Computed values

When TaSi (space group Pnma) is calculated with MACE-MPA-0 (machine-learned potential), the V/N is 15.1 Å^3/atom.
When orthorhombic Ta2Nb2Mn3Fe intermetallic (space group Pmm2, #25) (4/4 superlattice) is calculated with PBEsol, the V/N is 13.8 Å^3/atom.
When orthorhombic iron ruthenium nitride (FeRuN4) (space group P21212, #18) (2/2 superlattice) is calculated with LDA, the V/N is 7.9 Å^3/atom.
When tetragonal Zr4CoRh intermetallic (space group P4/mmm, #123) (1/1 superlattice) is calculated with revTPSS, the average DOS within approximately ±0.4 eV of the Fermi level is 0.947 states/eV per atom, the spin polarization around the Fermi energy is -0.22 % and the largest on-site spin moment is 1.116 μB.
When monoclinic HfTiWAl2Ga (space group Cm, #8) (1/1 superlattice) is calculated with r2SCAN, the V/N is 16.6 Å^3/atom.
When tetragonal YNi2B2C (space group I4/mmm, #139) is calculated with HISS+SOC, the average DOS within approximately ±0.4 eV of the Fermi level is 0.324 states/eV per atom.
We ran r2SCAN on tetragonal MoPdCoNiGe2 (space group P4mm, #99) (2/2 superlattice) and found that its V/N is 13.5 Å^3/atom.
We ran rVV10 on an atomically thin sheet of SiS2 (bilayer, 180° twist, S on top of S) and found that its bilayer E_bind per unit area is 0.239 J/m^2.